DFT results

Crystal; Space group; Case; Method; Remark; Result
orthorhombic Ti3Ir2NiInAl2; No. 38; (010) facet, t_film = 6.2 Å; r²SCAN; -; "average nearest-neighbor distance ⟨dNN⟩ 2.530 Å; film thickness t from the outermost nuclear positions 4.853 Å; smallest interatomic separation 2.483 Å"
hexagonal Ni3GaTe2; No. 194; two-dimensional (2D) nanosheet, 2-layer slab; r2SCAN+D3(BJ); -; "average nearest-neighbor distance ⟨dNN⟩ 2.444 Å; thickness between the outermost atoms 13.05 Å; average layer spacing d_avg 8.049 Å"
NbMoPt4; Pmmm; (110) surface, 9.1 Å film; r²SCAN; -; "average nearest-neighbor distance ⟨dNN⟩ 2.685 Å; film thickness t from the outermost nuclear positions 6.862 Å; smallest interatomic separation 2.567 Å"
tetragonal Mg3Si2; No. 96; (100) facet, t_film = 5.2 Å; r²SCAN; -; "average nearest-neighbor distance ⟨dNN⟩ 2.582 Å; film thickness t from the outermost nuclear positions 4.229 Å; smallest interatomic separation 2.352 Å"
Zn3Al; R-3m; (11-20) surface, 5.6 Å film; r²SCAN; -; "average nearest-neighbor distance ⟨dNN⟩ 2.557 Å; film thickness t from the outermost nuclear positions 4.361 Å; smallest interatomic separation 2.528 Å"
tetragonal SrGaAlSe4; No. 125; (100) facet, t_film = 11.5 Å; HSE06; -; "average nearest-neighbor distance ⟨dNN⟩ 2.518 Å; film thickness t from the outermost nuclear positions 10.49 Å; smallest interatomic separation 2.385 Å"
tetragonal Np2Ni2In; No. 127; (100) facet, t_film = 10.5 Å; PBEsol; not the ground state; "average nearest-neighbor distance ⟨dNN⟩ 2.604 Å; film thickness t from the outermost nuclear positions 9.066 Å; smallest interatomic separation 2.471 Å"
orthorhombic palladium tetrafluoride; No. 64; two-dimensional (2D) nanosheet, number of layers: 1; r2SCAN+D3(BJ); -; "average nearest-neighbor distance ⟨dNN⟩ 1.913 Å; thickness between the outermost atoms 3.025 Å; lattice parameter along the a axis 4.646 Å; unit-cell edge length b 5.383 Å"
tetragonal ordered Hf0.5Ti0.5B2; No. 119; (100) facet, t_film = 6.4 Å; r²SCAN; -; "average nearest-neighbor distance ⟨dNN⟩ 1.949 Å; film thickness t from the outermost nuclear positions 5.012 Å; smallest interatomic separation 1.697 Å"
tetragonal HfGaAl; No. 129; (100) facet, t_film = 5.8 Å; r²SCAN; -; "average nearest-neighbor distance ⟨dNN⟩ 2.654 Å; film thickness t from the outermost nuclear positions 4.210 Å; smallest interatomic separation 2.618 Å"
monoclinic Y8FeGa2; No. 12; (110) facet, t_film = 14.3 Å; r²SCAN; -; "average nearest-neighbor distance ⟨dNN⟩ 2.851 Å; film thickness t from the outermost nuclear positions 13.91 Å; smallest interatomic separation 2.600 Å"
monoclinic Ti3Sn2N5; No. 12; (100) facet, t_film = 10.0 Å; PBEsol; -; "average nearest-neighbor distance ⟨dNN⟩ 1.996 Å; film thickness t from the outermost nuclear positions 10.35 Å; smallest interatomic separation 1.871 Å"
hexagonal Ta4SnC2P; No. 187; (11-20) facet, t_film = 4.9 Å; r²SCAN; -; "average nearest-neighbor distance ⟨dNN⟩ 2.246 Å; film thickness t from the outermost nuclear positions 3.900 Å; smallest interatomic separation 2.044 Å"
rhombohedral VMoF6; No. 148; (10-10) facet, t_film = 4.5 Å; HSE06; -; "average nearest-neighbor distance ⟨dNN⟩ 1.910 Å; film thickness t from the outermost nuclear positions 4.132 Å; smallest interatomic separation 1.741 Å"
alpha-LiNbWO6; -; (100) facet, t_film = 9.4 Å; PBEsol; -; "average nearest-neighbor distance ⟨dNN⟩ 1.839 Å; film thickness t from the outermost nuclear positions 9.329 Å; smallest interatomic separation 1.755 Å"
orthorhombic Ac4CoCl5; No. 71; (100) facet, t_film = 6.0 Å; r²SCAN; -; "average nearest-neighbor distance ⟨dNN⟩ 2.830 Å; film thickness t from the outermost nuclear positions 4.864 Å; smallest interatomic separation 2.163 Å"
MgYAu2Zn2; P-3m1; (11-20) surface, 8.9 Å film; r²SCAN; -; "average nearest-neighbor distance ⟨dNN⟩ 2.688 Å; film thickness t from the outermost nuclear positions 6.919 Å; smallest interatomic separation 2.545 Å"
Mg2Zn2Al; -; slab model of the (100) surface, ~13 Å thick, indexed on the ordered crystal's axes, outermost Mg replaced by Ca; PBEsol; -; "average nearest-neighbor distance ⟨dNN⟩ 2.642 Å; thickness between the outermost atoms 12.62 Å; minimum distance d_min from a substitution site to any atom in the rest of the slab 3.025 Å"
YNbN2; Pnma; (100) surface, 5.6 Å film; r²SCAN; -; "average nearest-neighbor distance ⟨dNN⟩ 2.008 Å; film thickness t from the outermost nuclear positions 4.341 Å; smallest interatomic separation 1.828 Å"
1T-platinum diselenide; -; two-dimensional (2D) nanosheet, 2-layer slab; rev-vdW-DF2; -; average nearest-neighbor distance ⟨dNN⟩ 2.527 Å
tetragonal Au2GaSb; No. 122; (110) facet, t_film = 11.2 Å; PBEsol; -; "average nearest-neighbor distance ⟨dNN⟩ 2.594 Å; film thickness t from the outermost nuclear positions 10.72 Å; smallest interatomic separation 2.477 Å"
TiCu2; Cmcm; (100) surface, 7.9 Å film; r²SCAN; -; "average nearest-neighbor distance ⟨dNN⟩ 2.557 Å; film thickness t from the outermost nuclear positions 6.736 Å; smallest interatomic separation 2.537 Å"
Hf4RuRh3; I4/mmm; (100) surface, 11.3 Å film; r²SCAN; -; "average nearest-neighbor distance ⟨dNN⟩ 2.727 Å; film thickness t from the outermost nuclear positions 9.246 Å; smallest interatomic separation 2.611 Å"
Fe8N; -; slab model of the (101) surface, ~8 Å thick, outermost Fe replaced by Mn; PBEsol; -; "average nearest-neighbor distance ⟨dNN⟩ 1.995 Å; thickness between the outermost atoms 7.008 Å; minimum distance d_min from a substitution site to any atom in the rest of the slab 1.830 Å"
Zr2MoCu; -; slab model of the (110) surface, ~7 Å thick, outermost Cu replaced by Zn; PBEsol; -; "average nearest-neighbor distance ⟨dNN⟩ 2.784 Å; thickness between the outermost atoms 4.837 Å; minimum distance d_min from a substitution site to any atom in the rest of the slab 2.869 Å"
D019 MoCo3; No. 194; (0001) facet, t_film = 8.1 Å; PBEsol; -; "average nearest-neighbor distance ⟨dNN⟩ 2.425 Å; film thickness t from the outermost nuclear positions 5.994 Å; smallest interatomic separation 2.423 Å"
MgLaAgSi2; I-4m2; (100) surface, 8.5 Å film; r²SCAN; -; "average nearest-neighbor distance ⟨dNN⟩ 2.617 Å; film thickness t from the outermost nuclear positions 7.238 Å; smallest interatomic separation 2.337 Å"
tetragonal Zr3Fe2Cu; No. 123; (101) facet, t_film = 8.9 Å; r²SCAN; -; "average nearest-neighbor distance ⟨dNN⟩ 2.593 Å; film thickness t from the outermost nuclear positions 7.441 Å; smallest interatomic separation 2.479 Å"
PdNiCu4; -; slab model of the (110) surface, ~9 Å thick, outermost Cu replaced by Zn; PBEsol; -; "average nearest-neighbor distance ⟨dNN⟩ 2.465 Å; thickness between the outermost atoms 7.894 Å; minimum distance d_min from a substitution site to any atom in the rest of the slab 2.398 Å"
TlInTiF6; Cm; (010) surface, 6.0 Å film; r²SCAN; -; "average nearest-neighbor distance ⟨dNN⟩ 2.000 Å; film thickness t from the outermost nuclear positions 5.183 Å; smallest interatomic separation 1.826 Å"
hexagonal Ta2PdAl3; No. 194; (10-10) facet, t_film = 4.5 Å; r²SCAN; -; "average nearest-neighbor distance ⟨dNN⟩ 2.566 Å; film thickness t from the outermost nuclear positions 3.232 Å; smallest interatomic separation 2.478 Å"
orthorhombic TaNb5Ru6; No. 71; (001) facet, t_film = 12.6 Å; r²SCAN; -; "average nearest-neighbor distance ⟨dNN⟩ 2.646 Å; film thickness t from the outermost nuclear positions 10.87 Å; smallest interatomic separation 2.553 Å"